Calculations on Al6Re in Cmcm, no. 63 (0.2 atomic percent excess aluminum) with PBEsol + transition-state theory with r2SCAN vibrations (remark: the same calculation in r2SCAN missed its lab check on diffusion in compounds; a lower path may exist) yield an activation energy for net-transport (non-tracer) diffusion of Al along the c axis at 300 °C of 1.58 eV, a log₁₀ of the c-axis Al diffusivity for net mass transport (not the tracer diffusivity) in cm²/s at 100 °C of -23.4, a log₁₀ of the c-axis Al diffusivity for net mass transport (not the tracer diffusivity) in cm²/s at 300 °C of -16.0 and a log₁₀ of the c-axis Al diffusivity for net mass transport (not the tracer diffusivity) in cm²/s at 400 °C of -13.9.